Q: What does PBEsol give for MgWRh2 (space group #123) (remark: without LO-TO splitting)?
A: The highest-frequency Γ mode without LO–TO splitting is 292 cm-1.

Task: estimate the PBEsol result for SrBi2Al2O7 (space group #155).
Answer: electron band mass 0.87 m_e

Q: What does HSE06 give for BaCaPF (space group #129)?
A: The calculated smallest valence-to-conduction band gap at the same k-point is 2.545 eV.

Task: estimate the PBEsol result for MgNi2Sb (space group Fm-3m) (remark: without LO-TO splitting).
Answer: highest-frequency Γ mode without LO–TO splitting 284 cm-1

Q: What does rVV10 give for Bi4S3OCl4 (space group #156) (remark: doubtful)?
A: The electron band mass is 0.74 m_e.

Q: What does HSE06 give for Ag4Zn2InGa (space group #65)?
A: The volume is 17.4 Å³ per atom.

Q: What does r²SCAN give for SrCaHf3O8 (space group #8)?
A: The E_form is -3.62 eV per atom.

Task: estimate the PET-MAD-S 1.6 (machine-learned potential) result for ZrTi2CuN (space group #123).
Answer: volume 14.6 Å³ per atom

Q: What does PET-MAD-S 1.6 (machine-learned potential) give for InSc3Ag2 (space group P4/mmm)?
A: The lowest Γ-point phonon frequency excluding acoustic modes (imaginary reported as negative) is 73.79 cm-1.

Task: estimate the PBEsol result for Cd2Zn2SeTe3 (space group #8) (constrained to the Mg2Zn2SeTe3 lattice) (remark: doubtful).
Answer: static dielectric constant 11.7

Task: estimate the rSCAN result for CsRbAgSb (space group Ama2) (+1.5% biaxial strain in the (001) plane).
Answer: calculated energy gap 1.45 eV

Task: estimate the TASK result for Ba3Br2Cl4 (space group #38).
Answer: electron band mass 0.74 m_e